## amorphous Si71P18Li11 oxide
r2SCAN+rVV10 results
remark: a learned potential made the glass
phonon heat capacity Cv(100 K) in the harmonic approximation: 0.276 J/(g K)
phonon heat capacity Cv(150 K) in the harmonic approximation: 0.431 J/(g K)
phonon heat capacity Cv(200 K) in the harmonic approximation: 0.561 J/(g K)
phonon heat capacity Cv(250 K) in the harmonic approximation: 0.671 J/(g K)
phonon heat capacity Cv(300 K) in the harmonic approximation: 0.763 J/(g K)
phonon heat capacity Cv(400 K) in the harmonic approximation: 0.904 J/(g K)

## glassy Al33.6Si10O28.2N28.2
r2SCAN+rVV10 results
remark: a learned potential made the glass
phonon heat capacity Cv(100 K) in the harmonic approximation: 0.194 J/(g K)
phonon heat capacity Cv(150 K) in the harmonic approximation: 0.362 J/(g K)
phonon heat capacity Cv(200 K) in the harmonic approximation: 0.517 J/(g K)
phonon heat capacity Cv(250 K) in the harmonic approximation: 0.648 J/(g K)
phonon heat capacity Cv(300 K) in the harmonic approximation: 0.754 J/(g K)
phonon heat capacity Cv(400 K) in the harmonic approximation: 0.904 J/(g K)

## glassy Si35Al5.2O23.3N36.4
r2SCAN+rVV10 results
remark: a learned potential made the glass
phonon heat capacity Cv(500 K) in the harmonic approximation: 0.965 J/(g K)
phonon heat capacity Cv(600 K) in the harmonic approximation: 1.03 J/(g K)

## glassy germanium-arsenic-selenium (5 at.% Ge, 36 at.% As and 59 at.% Se)
r2SCAN+rVV10 results
remark: a learned potential made the glass
phonon heat capacity Cv(500 K) in the harmonic approximation: 0.317 J/(g K)
phonon heat capacity Cv(600 K) in the harmonic approximation: 0.319 J/(g K)

## glassy tin-germanium-tellurium-selenium (13 at.% Sn, 37 at.% Ge, 29 at.% Te and 21 at.% Se)
r2SCAN+rVV10 results
remark: a learned potential made the glass
phonon heat capacity Cv(500 K) in the harmonic approximation: 0.257 J/(g K)
phonon heat capacity Cv(600 K) in the harmonic approximation: 0.258 J/(g K)

## amorphous tungsten-copper-aluminum (59 at.% W, 29 at.% Cu and 12 at.% Al)
r2SCAN results
remark: a learned potential made the glass; some cells are partly ordered
phonon heat capacity Cv(500 K) in the harmonic approximation: 0.187 J/(g K)
phonon heat capacity Cv(600 K) in the harmonic approximation: 0.189 J/(g K)

## glassy Ga33Si5.8O61.2
r2SCAN+rVV10 results
remark: a learned potential made the glass
phonon heat capacity Cv(500 K) in the harmonic approximation: 0.626 J/(g K)
phonon heat capacity Cv(600 K) in the harmonic approximation: 0.652 J/(g K)

## glassy Zn23.2In6.8Sn6.3Si5.9O57.8
r2SCAN+rVV10 results
remark: a learned potential made the glass
phonon heat capacity Cv(500 K) in the harmonic approximation: 0.536 J/(g K)
phonon heat capacity Cv(600 K) in the harmonic approximation: 0.554 J/(g K)

## amorphous Al70Si14Hf9La7 oxynitride with 16% N
r2SCAN+rVV10 results
remark: a learned potential made the glass
phonon heat capacity Cv(100 K) in the harmonic approximation: 0.182 J/(g K)
phonon heat capacity Cv(150 K) in the harmonic approximation: 0.304 J/(g K)
phonon heat capacity Cv(200 K) in the harmonic approximation: 0.410 J/(g K)
phonon heat capacity Cv(250 K) in the harmonic approximation: 0.497 J/(g K)
phonon heat capacity Cv(300 K) in the harmonic approximation: 0.566 J/(g K)
phonon heat capacity Cv(400 K) in the harmonic approximation: 0.662 J/(g K)

## amorphous iron-silicon-boron (82 at.% Fe, 4 at.% Si and 14 at.% B)
r2SCAN results
remark: a learned potential made the glass
phonon heat capacity Cv(100 K) in the harmonic approximation: 0.234 J/(g K)
phonon heat capacity Cv(150 K) in the harmonic approximation: 0.333 J/(g K)
phonon heat capacity Cv(200 K) in the harmonic approximation: 0.391 J/(g K)
phonon heat capacity Cv(250 K) in the harmonic approximation: 0.427 J/(g K)
phonon heat capacity Cv(300 K) in the harmonic approximation: 0.449 J/(g K)
phonon heat capacity Cv(400 K) in the harmonic approximation: 0.475 J/(g K)

## glassy germanium-tellurium-selenium (31 at.% Ge, 50 at.% Te and 19 at.% Se)
r2SCAN+rVV10 results
remark: a learned potential made the glass
phonon heat capacity Cv(500 K) in the harmonic approximation: 0.243 J/(g K)
phonon heat capacity Cv(600 K) in the harmonic approximation: 0.244 J/(g K)

## amorphous tungsten-yttrium-aluminum-tantalum (51 at.% W, 20 at.% Y, 17 at.% Al and 12 at.% Ta)
r2SCAN results
remark: a learned potential made the glass; some cells are partly ordered
phonon heat capacity Cv(500 K) in the harmonic approximation: 0.177 J/(g K)
phonon heat capacity Cv(600 K) in the harmonic approximation: 0.178 J/(g K)

## glassy Ta20.2Al8.8Ba3.6O67.4
r2SCAN+rVV10 results
remark: a learned potential made the glass
phonon heat capacity Cv(100 K) in the harmonic approximation: 0.142 J/(g K)
phonon heat capacity Cv(150 K) in the harmonic approximation: 0.208 J/(g K)
phonon heat capacity Cv(200 K) in the harmonic approximation: 0.259 J/(g K)
phonon heat capacity Cv(250 K) in the harmonic approximation: 0.300 J/(g K)
phonon heat capacity Cv(300 K) in the harmonic approximation: 0.331 J/(g K)
phonon heat capacity Cv(400 K) in the harmonic approximation: 0.373 J/(g K)

## glassy silicon-selenium (35 at.% Si and 65 at.% Se)
r2SCAN+rVV10 results
remark: a learned potential made the glass
phonon heat capacity Cv(100 K) in the harmonic approximation: 0.225 J/(g K)
phonon heat capacity Cv(150 K) in the harmonic approximation: 0.283 J/(g K)
phonon heat capacity Cv(200 K) in the harmonic approximation: 0.321 J/(g K)
phonon heat capacity Cv(250 K) in the harmonic approximation: 0.345 J/(g K)
phonon heat capacity Cv(300 K) in the harmonic approximation: 0.361 J/(g K)
phonon heat capacity Cv(400 K) in the harmonic approximation: 0.380 J/(g K)

## amorphous Al76Hf24 oxide
r2SCAN+rVV10 results
remark: a learned potential made the glass
phonon heat capacity Cv(500 K) in the harmonic approximation: 0.621 J/(g K)
phonon heat capacity Cv(600 K) in the harmonic approximation: 0.651 J/(g K)

## amorphous Si55Al36Zr9 oxide
r2SCAN+rVV10 results
remark: a learned potential made the glass
phonon heat capacity Cv(100 K) in the harmonic approximation: 0.246 J/(g K)
phonon heat capacity Cv(150 K) in the harmonic approximation: 0.393 J/(g K)
phonon heat capacity Cv(200 K) in the harmonic approximation: 0.516 J/(g K)
phonon heat capacity Cv(250 K) in the harmonic approximation: 0.618 J/(g K)
phonon heat capacity Cv(300 K) in the harmonic approximation: 0.702 J/(g K)
phonon heat capacity Cv(400 K) in the harmonic approximation: 0.826 J/(g K)

## glassy Nb21.1La10.4O68.5
r2SCAN+rVV10 results
remark: a learned potential made the glass
phonon heat capacity Cv(100 K) in the harmonic approximation: 0.189 J/(g K)
phonon heat capacity Cv(150 K) in the harmonic approximation: 0.276 J/(g K)
phonon heat capacity Cv(200 K) in the harmonic approximation: 0.340 J/(g K)
phonon heat capacity Cv(250 K) in the harmonic approximation: 0.388 J/(g K)
phonon heat capacity Cv(300 K) in the harmonic approximation: 0.423 J/(g K)
phonon heat capacity Cv(400 K) in the harmonic approximation: 0.469 J/(g K)

## glassy germanium-antimony-tellurium-selenium (23 at.% Ge, 23 at.% Sb, 25 at.% Te and 29 at.% Se)
r2SCAN+rVV10 results
remark: a learned potential made the glass
phonon heat capacity Cv(500 K) in the harmonic approximation: 0.247 J/(g K)
phonon heat capacity Cv(600 K) in the harmonic approximation: 0.248 J/(g K)

## glassy germanium-antimony-tellurium-selenium (24 at.% Ge, 28 at.% Sb, 23 at.% Te and 25 at.% Se)
r2SCAN+rVV10 results
remark: a learned potential made the glass
phonon heat capacity Cv(100 K) in the harmonic approximation: 0.191 J/(g K)
phonon heat capacity Cv(150 K) in the harmonic approximation: 0.218 J/(g K)
phonon heat capacity Cv(200 K) in the harmonic approximation: 0.230 J/(g K)
phonon heat capacity Cv(250 K) in the harmonic approximation: 0.236 J/(g K)
phonon heat capacity Cv(300 K) in the harmonic approximation: 0.239 J/(g K)
phonon heat capacity Cv(400 K) in the harmonic approximation: 0.243 J/(g K)

## glassy SiC0.613 (ρ = 2.280 g/cm³)
r2SCAN+rVV10 results
remark: a learned potential made the glass
phonon heat capacity Cv(500 K) in the harmonic approximation: 0.958 J/(g K)
phonon heat capacity Cv(600 K) in the harmonic approximation: 1.01 J/(g K)

## glassy Al18.5Si12.5Ta4.6O64.3
r2SCAN+rVV10 results
remark: a learned potential made the glass
phonon heat capacity Cv(100 K) in the harmonic approximation: 0.203 J/(g K)
phonon heat capacity Cv(150 K) in the harmonic approximation: 0.326 J/(g K)
phonon heat capacity Cv(200 K) in the harmonic approximation: 0.430 J/(g K)
phonon heat capacity Cv(250 K) in the harmonic approximation: 0.516 J/(g K)
phonon heat capacity Cv(300 K) in the harmonic approximation: 0.586 J/(g K)
phonon heat capacity Cv(400 K) in the harmonic approximation: 0.686 J/(g K)

## glassy Si31.6Al7.9O31.5N29
r2SCAN+rVV10 results
remark: a learned potential made the glass
phonon heat capacity Cv(100 K) in the harmonic approximation: 0.201 J/(g K)
phonon heat capacity Cv(150 K) in the harmonic approximation: 0.357 J/(g K)
phonon heat capacity Cv(200 K) in the harmonic approximation: 0.497 J/(g K)
phonon heat capacity Cv(250 K) in the harmonic approximation: 0.617 J/(g K)
phonon heat capacity Cv(300 K) in the harmonic approximation: 0.719 J/(g K)
phonon heat capacity Cv(400 K) in the harmonic approximation: 0.870 J/(g K)

## amorphous iron-chromium-boron (73 at.% Fe, 10 at.% Cr and 17 at.% B)
r2SCAN results
remark: a learned potential made the glass
phonon heat capacity Cv(500 K) in the harmonic approximation: 0.493 J/(g K)
phonon heat capacity Cv(600 K) in the harmonic approximation: 0.500 J/(g K)

## glassy B26.4Y6.6Si5.8O61.2
r2SCAN+rVV10 results
remark: a learned potential made the glass
phonon heat capacity Cv(500 K) in the harmonic approximation: 0.927 J/(g K)
phonon heat capacity Cv(600 K) in the harmonic approximation: 0.996 J/(g K)

## amorphous iron-cobalt-silicon-phosphorus (48 at.% Fe, 22 at.% Co, 5 at.% Si and 25 at.% P)
r2SCAN results
remark: a learned potential made the glass
phonon heat capacity Cv(100 K) in the harmonic approximation: 0.246 J/(g K)
phonon heat capacity Cv(150 K) in the harmonic approximation: 0.345 J/(g K)
phonon heat capacity Cv(200 K) in the harmonic approximation: 0.401 J/(g K)
phonon heat capacity Cv(250 K) in the harmonic approximation: 0.434 J/(g K)
phonon heat capacity Cv(300 K) in the harmonic approximation: 0.455 J/(g K)
phonon heat capacity Cv(400 K) in the harmonic approximation: 0.477 J/(g K)

## amorphous iron-nickel-hafnium-boron (40 at.% Fe, 39 at.% Ni, 11 at.% Hf and 10 at.% B)
r2SCAN results
remark: a learned potential made the glass
phonon heat capacity Cv(500 K) in the harmonic approximation: 0.363 J/(g K)
phonon heat capacity Cv(600 K) in the harmonic approximation: 0.368 J/(g K)

## amorphous iron-boron (83 at.% Fe and 17 at.% B)
r2SCAN results
remark: a learned potential made the glass
phonon heat capacity Cv(100 K) in the harmonic approximation: 0.232 J/(g K)
phonon heat capacity Cv(150 K) in the harmonic approximation: 0.331 J/(g K)
phonon heat capacity Cv(200 K) in the harmonic approximation: 0.390 J/(g K)
phonon heat capacity Cv(250 K) in the harmonic approximation: 0.426 J/(g K)
phonon heat capacity Cv(300 K) in the harmonic approximation: 0.449 J/(g K)
phonon heat capacity Cv(400 K) in the harmonic approximation: 0.476 J/(g K)

## glassy Hf28Y7.4O59.4N5.2
r2SCAN+rVV10 results
remark: a learned potential made the glass
phonon heat capacity Cv(100 K) in the harmonic approximation: 0.124 J/(g K)
phonon heat capacity Cv(150 K) in the harmonic approximation: 0.183 J/(g K)
phonon heat capacity Cv(200 K) in the harmonic approximation: 0.229 J/(g K)
phonon heat capacity Cv(250 K) in the harmonic approximation: 0.262 J/(g K)
phonon heat capacity Cv(300 K) in the harmonic approximation: 0.287 J/(g K)
phonon heat capacity Cv(400 K) in the harmonic approximation: 0.318 J/(g K)

## glassy Nb27.1La2O70.8
r2SCAN+rVV10 results
remark: a learned potential made the glass
phonon heat capacity Cv(100 K) in the harmonic approximation: 0.200 J/(g K)
phonon heat capacity Cv(150 K) in the harmonic approximation: 0.299 J/(g K)
phonon heat capacity Cv(200 K) in the harmonic approximation: 0.374 J/(g K)
phonon heat capacity Cv(250 K) in the harmonic approximation: 0.431 J/(g K)
phonon heat capacity Cv(300 K) in the harmonic approximation: 0.473 J/(g K)
phonon heat capacity Cv(400 K) in the harmonic approximation: 0.528 J/(g K)

## amorphous zirconium-nickel-tantalum-phosphorus (77 at.% Zr, 9 at.% Ni, 6 at.% Ta and 8 at.% P)
r2SCAN results
remark: a learned potential made the glass
phonon heat capacity Cv(500 K) in the harmonic approximation: 0.276 J/(g K)
phonon heat capacity Cv(600 K) in the harmonic approximation: 0.277 J/(g K)

## glassy Sn25.4Zn9.2Ga2.2O63.2
r2SCAN+rVV10 results
remark: a learned potential made the glass
phonon heat capacity Cv(100 K) in the harmonic approximation: 0.169 J/(g K)
phonon heat capacity Cv(150 K) in the harmonic approximation: 0.251 J/(g K)
phonon heat capacity Cv(200 K) in the harmonic approximation: 0.315 J/(g K)
phonon heat capacity Cv(250 K) in the harmonic approximation: 0.363 J/(g K)
phonon heat capacity Cv(300 K) in the harmonic approximation: 0.397 J/(g K)
phonon heat capacity Cv(400 K) in the harmonic approximation: 0.442 J/(g K)

## glassy ITZO (Zn:In:Sn = 64:18:18)
r2SCAN+rVV10 results
remark: a learned potential made the glass
phonon heat capacity Cv(500 K) in the harmonic approximation: 0.496 J/(g K)
phonon heat capacity Cv(600 K) in the harmonic approximation: 0.509 J/(g K)